Computed values

With HSE06, we obtain for Li2ReCl6 (R-3) a calculated min. direct gap of 3.05 eV.